defect complex of an oxygen vacancy and an added fluorine atom near the a-HfO2/a-InGaZnO4 heterointerface, 2.0 Å into the a-InGaZnO4 from interface 2; HISS (remark: one site in one model; a nearby site is lower; a lower state of another sort isn't counted; a lower structure may be missing; not checked against measurements); energy released on binding a free F atom, with the Fermi level at the valence-band maximum of amorphous InGaZnO4 1.51 eV; dissociation energy for release of a free F atom, EF at midgap of a-InGaZnO4 3.29 eV; binding energy of F relative to a free F atom (positive if bound), Fermi level at the CBM of amorphous InGaZnO4 5.06 eV
the aqueous half-reaction [TiOCl3(OH)]²⁻ + H2O + H⁺ + e⁻ ⇌ [TiCl3(OH)2(H2O)]²⁻; ωB97M-V/C-PCM//B3LYP-D4 with no outer waters (remark: the same calculation in ωB97M-V/SMD missed its lab check); standard reduction potential vs. SHE -0.09 V
bare Rh(111), band of the O-C stretch of CH3 bonded to O (one mode per cell) at the reacting site before the step OMe* + H* → MeOH (earlier: MeOH dissociates at a bond to H), 1.0 nm² cell; rev-vdW-DF2 (remark: not checked against measurements); infrared intensity per cell for polarization perpendicular to the surface 52 km/mol
the gas-phase silylation Co(EtCp)2 + SiH4 → Co(EtCp)(SiH3) + EtCpH, EtCpH: 1-ethylcyclopentadiene; ωB97M-V//ωB97X-D3(BJ) (remark: not checked against measurements; the saddle lies below the separated products; part of the path wasn't followed, so the barrier may be higher); enthalpy of the doublet transition state relative to the separated reactants at 298 K 137.5 kJ/mol
amorphous oxide with a metal composition of In:Ga:Zn = 4:1:1, O atom (bonded to 1 In, 1 Ga and 1 Zn; 2.83 Å from the defect) at an O vacancy holding two H (charge +2; as one H on metal and a hydroxyl; the missing O was bonded to 3 In and 1 Zn; nearest metals In at 2.1 Å, In at 2.3 Å, Zn at 2.3 Å, In at 2.6 Å and Ga at 3.3 Å); r2SCAN (remark: not checked against measurements; a learned potential made the glass; without the cell's charged background, about 0.2 eV higher per unit of positive charge; with the core hole its sign may differ); initial-state O 1s core-level binding energy shift relative to the O average in the defect-free film 0.71 eV; initial-state ΔBE(O 1s) vs. the same atom without the defect 0.42 eV
Ge(100)-(2×1) with coadsorbed OH and H (one pair per dimer, all OH along one edge of the dimer row), band of the C-C stretch of CH3 bonded to C (mixed with the rock of CH3 bonded to C; the 3rd highest in wavenumber of 3 such; one mode per cell) at the reacting site after the step O-H* + Hf(NEtMe)4 → O-Hf(NEtMe)3* + HNEtMe, cell area 1.3 nm²; PBEsol (remark: not checked against measurements; the product may have lower forms); infrared intensity per cell for polarization perpendicular to the surface 5.3 km/mol
defect complex of an oxygen vacancy and an added sulfur atom near the a-HfO2/a-In2O3 heterointerface, 5.4 Å into the a-HfO2 from interface 1; HSE06 (remark: one site in one model; a metastable level; includes a wider rearrangement of the stack; an unsure charge correction; this method missed its lab check); defect level (+3/+2) above EV of a-In2O3 1.26 eV
amorphous In-Ga-Zn oxide (In:Ga:Zn = 1:2:1), H atom (of a hydroxyl; nearest O at 0.984 and 1.85 Å; its O has Ga at 1.89 Å (which has 4 O), Ga at 1.97 Å (5 O)) at interstitial H (charge +1; as a hydroxyl; nearest metals Ga at 2.3 Å, Ga at 2.4 Å, In at 2.8 Å, Ga at 2.9 Å and In at 3.0 Å); HSE06 on r²SCAN geometries (remark: such values missed their lab check, which had only other elements; a learned potential made the glass; includes a lasting rearrangement of the glass); C_Q (e²qQ/h) of ²H 0.238 MHz; electric field gradient asymmetry parameter 0.16